[RPBE//rev-vdW-DF2] CH3OH(ads) on O-precovered Mo(110) with an O areal density of 8.0 × 10^14 cm⁻², 1.12 nm² of surface per periodic cell (remark: the same calculation in rev-vdW-DF2 missed its lab check on clean surfaces): adsorption energy, with more negative values meaning stronger binding = -0.20 eV, coverage-induced change in adsorption energy from the clean surface (positive if weaker) = 0.07 eV
[transition-state theory with Eckart tunneling on r2SCAN-D4//ωB97X-D3(BJ)] the gas-phase addition MoO2Cl2 + HCOOH → MoO(HCOO)(OH)Cl2 (remark: not checked against measurements; may be far slower at low pressure): log10 rate constant (cm3 molecule-1 s-1, 100 °C, high-P limit) = -15.2, log10 rate constant (cm3 molecule-1 s-1, 200 °C, high-P limit) = -15.2, log10 rate constant (cm3 molecule-1 s-1, 300 °C, high-P limit) = -15.1, log10 rate constant (cm3 molecule-1 s-1, 400 °C, high-P limit) = -15.0
[binary-encounter-Bethe (BEB) theory on Hartree-Fock orbitals with an ωB97M-V threshold] gaseous Zr(OMe)3(OSiMe3), name: trimethoxo(trimethylsiloxo)zirconium (remark: not checked against measurements): electron-impact ionisation rate coefficient for Maxwellian electrons at kT = 2 eV = 4.9e-16 m³/s, electron-impact ionisation rate coefficient for Maxwellian electrons at kT = 3 eV = 4.4e-15 m³/s, electron-impact ionisation rate coefficient for Maxwellian electrons at kT = 5 eV = 3.2e-14 m³/s, electron-impact ionisation rate coefficient for Maxwellian electrons at kT = 10 eV = 1.8e-13 m³/s
[HSE06-D3(BJ)//r2SCAN+rVV10] H-covered GaP(001)-2×2, reaction Ga(CH3)3(g) + H* → Ga(CH3)2* + CH4(g) (exchange with a surface group; the molecule's C atom bonds to the surface group's H atom, and the rest of the molecule stays on the surface) at a surface P atom, one H on each dimer, 1.18 nm² cell (remark: not checked against measurements): energy barrier measured from the adsorbed state = 0.96 eV, E_TS − E(separated reactants) = -0.09 eV, energetic span of the reaction path, desorption included (largest rise from any state to a later one) = 0.96 eV
[RPBE] C at the Σ13 (510) symmetric tilt grain boundary about [001] in bcc W, 0.77 nm² per solute atom (remark: only its sign in r2SCAN was checked against measurements; the fracture surfaces are metastable): free-surface minus interface segregation energy per solute atom (Rice-Wang, negative = embrittling), with the most stable site on either fracture surface = -0.66 eV
[RPBE//rev-vdW-DF2] Si2H6* → 2 SiH3* on mixed Ni/Si-terminated NiSi(111) with 8.6 CO/nm² preadsorbed, 1.16 nm² of surface per periodic cell (remark: the surface itself rearranges; the saddle has no imaginary mode on a rigid slab; the layer rearranges into a higher form than its reference, and a lower one may exist; DFT didn't follow the whole path; the reactant is unbound in this method, so this means little): transition-state energy relative to the adsorbed reactant = 3.04 eV
[optB88-vdW//rev-vdW-DF2] reaction Al(dmap)* → Al* + dmap* on Al-terminated θ-CuAl2(001) precovered with 2.7 dmap per nm², 1.83 nm² cell, dmap: 1-dimethylamino-2-propoxide (remark: the same calculation in rev-vdW-DF2 missed its lab check on clean surfaces' barriers; the layer rearranges into a higher form than its reference, and a lower one may exist; the search may have missed a lower arrangement of the layer; only an estimate, as no saddle converged; it binds differently on the clean surface; the clean surface's cell may differ in width; the clean surface's value is doubtful): transition-state energy relative to that on the clean surface, both referenced to the gas phase = 1.64 eV
[harmonic transition-state theory on RPBE//rev-vdW-DF2] the reaction Co(EtCp)2* → Co(EtCp)* + (EtCp)* on Si-terminated CoSi2(111) precovered with 5.4 Cl per nm², 1.49 nm² cell (remark: includes a transfer of charge that depends on the cell, and is probably overstated; the saddle has no imaginary mode on a rigid slab; DFT didn't follow the whole path; the saddle is mainly another motion than the bond's breaking; may be too fast, as any rise to the separated fragments isn't counted): log10 k_fwd (s⁻¹) at 200 °C = -25.5, log10 k_fwd (s⁻¹) at 300 °C = -19.0, log10 k_fwd (s⁻¹) at 400 °C = -14.4
[DD-PBE0] Cl dopant at the O site of amorphous Ga-Zn-O with cation ratio Ga:Zn = 1:1, O site, d(Ga–O) = 1.84, 1.86 Å and d(Zn–O) = 1.94 Å in the defect-free cell (remark: a learned potential made the glass; not checked against measurements; one site in one model; includes a lasting rearrangement of the glass): Fermi level, counted upwards from the conduction band minimum, at which the ion takes two electrons and parts into a neutral O vacancy and a distant ion (charge +1) = -0.42 eV
[PBEsol ΔSCF on r2SCAN+rVV10 geometries] bare Ge(100) slab with p(2×2) dimer buckling, surface Ge atom (bonded to 2 Ge, and to O of the adsorbate; 0.2 Å above the adsorbate-free surface's top heavy atom) beside adsorbed atomic O, θ = 0.78 nm⁻² (remark: a 3p hole stands in for the 3d one; a bond of the surface opens): Ge 3d5/2 BE (vs. E_vac of the adsorbate-free surface, one-point calibration to experiment) = 33.92 eV, Ge 3d5/2 core-level shift with respect to the substrate line = 0.09 eV
[B3LYP-D4/C-PCM] reaction in which HCl cleaves the Ti–N bond of Ti(OH)3-NHTi(OH)3, a model fragment of an oxidised titanium nitride surface, in an aqueous medium, pathway with the new ligand coordinating to the metal first, 3 additional explicit waters, preformed etchant complex at 1 mol/L (remark: this method missed its lab check; rough, as its top isn't a saddle; the metal has fewer neighbors than in many solids, so may react far more easily than its film; the metal may hold too few waters; ωB97M-V's barriers on metals are below measured ones; forms with a further bridge, which can be much lower, were left out): Gibbs energy change at 25 °C on going from the structure at the foot of the ωB97M-V barrier to the one at its top = 15.7 kJ mol⁻¹
[r2SCAN-D4//ωB97X-D3(BJ)] gas-phase dissociation Sc(NMe2)3 → Sc(NMe2)2 + NMe2 (remark: not checked against measurements): ΔE_diss(0 K) = 3.50 eV
[r2SCAN with semicore states] amorphous In-Ga-Zn oxide (In:Ga:Zn = 4:1:1), In atom (bonded to 5 O at 2.06 to 2.20 Å), defect-free, quenched sample 6 (remark: such values missed their lab check, which had only other elements; a learned potential made the glass; the sign means little, as η is near 1): ¹¹⁵In NMR quadrupolar coupling parameter C_Q = 95 MHz
[LAK on r2SCAN geometries] amorphous indium-gallium oxide (3:1 In:Ga), O atom (bonded to 4 In; 3.89 Å from the defect) at an O vacancy holding two H (charge +2; as one H on metal and a hydroxyl; the missing O was bonded to 2 In and 2 Ga; nearest metals Ga at 1.8 Å, In at 2.4 Å, Ga at 2.4 Å, In at 2.4 Å and Ga at 3.4 Å) (remark: such values missed their lab check; a learned potential made the glass): ¹⁷O C_Q = -1.80 MHz
[r2SCAN ΔSCF on HSE06 geometries] layer of (100)-oriented o-Hf0.5Zr0.5O2 with an amorphous SiO2 underlayer, Hf atom (bonded to 7 O at 1.99 to 2.61 Å and 1 F at 2.17 Å; bonded to the added F; 0.7 Å into the orthorhombic Hf0.5Zr0.5O2 from the interface) at an O vacancy with added F (charge +1; 0.7 Å into the orthorhombic Hf0.5Zr0.5O2 from the interface) in a stack (remark: atoms' shifts narrowly missed their lab check; one small model of the interface; the alloy is an ordered stand-in; the frozen core made Hf's shifts 21% too large in test molecules): Hf 4f chemical shift relative to the same atom in the absence of the defect = 0.74 eV
[r²SCAN] moly disilicide (MoSi2) in I4/mmm, #139, (001) cleavage through a layer of substitutional Ta on Mo sites, C11b-type structure, Ta coverage 2.44 nm⁻² (1 per 4 in-plane primitive cells), neutral supercell, cut across a 1.33 Å interplanar gap, both faces Si-terminated: energy per unit area to pull the two half-crystals rigidly apart by 0.25 Å = 0.390 J m-2, energy per unit area to pull the two half-crystals rigidly apart by 0.45 Å = 1.012 J m-2, energy per unit area to pull the two half-crystals rigidly apart by 0.58 Å = 1.460 J m-2, energy per unit area to pull the two half-crystals rigidly apart by 0.65 Å = 1.704 J m-2, energy per unit area to pull the two half-crystals rigidly apart by 0.9 Å = 2.533 J m-2, energy per unit area to pull the two half-crystals rigidly apart by 1.4 Å = 3.810 J m-2